DFT results

r2SCAN predicts that the (101) BaScCo4P4 surface (P4/mmm) (terminated by P over P and Co) has a surface energy of 1.40 J/m². r2SCAN+rVV10 gives the (101) Sb4As2Se3 surface (C2/m) (terminated by SbAs (out of Sb4As2Se3) over Sb3AsSe3 (out of Sb4As2Se3) and Sb4As2Se3) a surface energy of 0.41 J/m². r2SCAN gives the (001) TiGeSb surface (P4/nmm) (terminated by Sb over Ti) a surface energy of 0.89 J/m². r2SCAN predicts that the (100) surface of Zr3Al2 (P42/mnm) (ending in half a plane of Zr over 2 Al) has a surface energy of 1.88 J/m². r2SCAN predicts that the (10-11) Sc5Ge3 surface (P63/mcm) (terminated by a half layer of Sc over Ge, Sc, ScGe, Sc, Ge, 2 Sc and Ge) has a surface energy of 1.64 J/m². r2SCAN predicts that the (100) BaPdSi surface (P213) (terminated by Pd over Ba) has a surface energy of 0.97 J/m². r2SCAN+rVV10 predicts that the (001) Nd2(C2O4)3·6H2O surface (P-1) (terminated by H over CO) has a surface energy of 0.98 J/m². r2SCAN gives the (110) cementite-type triiron boride surface (terminated by FeB over 2 Fe) a surface energy of 2.65 J/m². r2SCAN predicts that the (110) chromium surface (Pm-3n) (terminated by a half layer of Cr over Cr) has a surface energy of 3.96 J/m². In experiments on Cr (bcc, Im-3m), the mean surface energy is 2.2 J/m². r2SCAN gives the (001) marcasite-type ruthenium diantimonide surface (terminated by RuSb2 over RuSb2) a surface energy of 1.31 J/m². r2SCAN gives the (110) TaRuAs surface (F-43m) (terminated by TaRuAs over TaRuAs) a surface energy of 2.17 J/m². r2SCAN predicts that the (010) Ca5Ge3O11 surface (P-1) (terminated by 2 O (out of GeO2) over Ca, Ge (out of GeO2) and O) has a surface energy of 0.83 J/m². r2SCAN gives the (001) Ca2ZnSi3 surface (Fmmm) (terminated by a half layer of Ca over 2 Si) a surface energy of 1.10 J/m². r2SCAN predicts that the (010) antimony oxychloride surface (P21/c) (terminated by Sb over O) has a surface energy of 0.17 J/m². r2SCAN predicts that the (100) MoRu6Al5 surface (Immm) (terminated by MoRu6Al5 over MoRu6Al5) has a surface energy of 2.54 J/m². r2SCAN predicts that the (101) TbCo4B4 surface (P42/nmc) (terminated by a half layer of Tb2B2 over Co, Co2B3, Co, Co, Co2B3, Co, Tb2B2 and Co) has a surface energy of 2.74 J/m². r2SCAN predicts that the (201) MgTi3N4 surface (Cmmm) (terminated by MgTi3N4 over MgTi3N4) has a surface energy of 1.40 J/m². r2SCAN predicts that the (113) Ba2LaB18 surface (P4/mmm) (terminated by 9 B over Ba2La) has a surface energy of 1.85 J/m². r2SCAN gives the (010) olivine Mn2GeS4 surface (terminated by a half layer of Mn over S) a surface energy of 0.65 J/m². r2SCAN gives the (101) CaPd2Ge2 surface (I4/mmm) (terminated by a half layer of Ca over Pd) a surface energy of 1.06 J/m². r2SCAN predicts that the (110) Ag2GeS3 surface (Cmc21) (terminated by GeS2 over Ag) has a surface energy of 0.32 J/m². r2SCAN gives the (131) Sc6SiS5 surface (C2/m) (terminated by Sc6SiS5 over Sc6SiS5) a surface energy of 0.69 J/m². r2SCAN predicts that the (001) facet of CaNi2O3(O2) (Pmmn) (terminated by 2 O over Ca and O) has a surface energy of 0.97 J/m². r2SCAN predicts that the (011) thallium(I) nitrate-III surface (terminated by O over N and O) has a surface energy of 0.16 J/m².